Task: estimate the r2SCAN on r2SCAN+rVV10 geometries result for a Cl atom (bonded to Mo; one of 4 alike) of intact adsorbed MoOCl4 on amorphous SiO₂ with a surface OH density of 4.1 nm⁻² (surface coverage 0.69 nm⁻²) (remark: one small patch, and a learned potential made the glass; the surface is metastable, as it has a lower form).
Answer: Bader effective charge of chlorine in the ground state -0.44 e, Q_Bader of Cl (final state, incl. core-hole charge) 0.10 e, gain in QTAIM electron population of the adsorbate due to the core hole (exaggerates the charge transfer) 0.07 and range (max − min) of Cl 2p3/2 shifts over like atoms in the initial-state approximation 0.39 eV

Q: What does harmonic transition-state theory on r2SCAN+rVV10//rev-vdW-DF2 give for the reaction SiH2N(CH3)2* → SiHN(CH3)2* + H* on Si-terminated NiSi2(111) (remark: the same calculation in rev-vdW-DF2 missed its lab check on barriers)?
A: The log10 of the forward rate constant in s⁻¹ at 200 °C is 6.9, the log10 of the forward rate constant in s⁻¹ at 300 °C is 8.0, the log10 of the forward rate constant in s⁻¹ at 400 °C is 8.8 and the common logarithm of the rate constant of the back reaction in s⁻¹ per site, at 300 °C and unit coverages is 5.6.